DFT results

Al5InN6 in #8
functional: rev-vdW-DF2
calculated minimum direct band gap: 2.714 eV